Calculated properties

DFT-r2SCAN gives marcasite iron disulfide an energy of formation of -0.52 eV/atom. In experiments on it, the formation enthalpy is -169.4 kJ/mol (marcasite, 298 K).
DFT-HSE06 gives Y2O2Te (yttrium oxytelluride) (P-3m1) a net moment of 0.00 μB/atom.
DD-r2SCANH gives diaspore (aluminum oxyhydroxide) (Pnma) a computed band gap of 9.87 eV.
DFT-r2SCAN gives PtIn2 (Fm-3m) an energy of formation of -0.61 eV/atom.
r2SCAN+rVV10 predicts that KTlBr2 (R-3m) has a density of 4.71 g/cm³, an energy above competing phases of 19 meV/atom and a cohesive energy of 3.01 eV/atom.
DFT-r2SCAN predicts that Gd2Cu3 (Cmce) has a volume of 19.2 Å³/atom.
r2SCAN+rVV10 gives the YBeGe (0001) surface (P63/mmc) a surface energy of 1.98 J/m2.
DD-r2SCANH predicts that B4O5S (P21/m) has a computed band gap of 7.46 eV.
DFT-HSE06 predicts that Sn2TeO7 (C2221) has a computed band gap of 2.42 eV.
DFT-r2SCAN predicts that half-Heusler MgPtSb has an energy of formation of -0.79 eV/atom.
DFT-r2SCAN predicts that LaRhZn (Pnma) has a density of 8.29 g/cm³, an energy above competing phases of 6 meV/atom, a cohesive energy of 4.30 eV/atom and a states at Fermi level of 0.49 per eV per atom.
r2SCAN-D4 gives ATS-structured GaPO4 with silicon substitution and a compensating proton a binding of NH3 of 120 kJ/mol, a binding of H2O of 67.8 kJ/mol and a binding of PH3 of 41.5 kJ/mol.